Simulation summary

[r2SCAN+rVV10] 2H-MoSe2 (P63/mmc) with Ru on 4.17% of the Mo sites (6.7×10²⁰ cm⁻³), bulk layered crystal, periodic array of neutral dopants, at the undoped r2SCAN+rVV10 lattice, a competing form, site symmetry -6m2 (remark: not checked against measurements): ΔE relative to the preferred form with site symmetry mm2 = 0.20 eV, average Ru nearest-neighbor distance = 2.494 Å, displacement of the Ru atom from its ideal lattice site = 0.00 Å, total magnetization per dopant atom = 1.99 μ_B